bare wurtzite ZnO(10-10), surface Zn atom (bonded to 3 O, and to C of the adsorbate; 0.2 Å above the adsorbate-free surface's top heavy atom) beside the adsorbed product of the step AlMe3 → AlMe2* + Me*, coverage 0.75 per nm²; PBEsol ΔSCF on r2SCAN+rVV10 geometries (remark: its lab check passed, but had no case like this; the product may have lower forms); Zn 2p3/2 binding energy shift relative to the substrate peak: -0.07 eV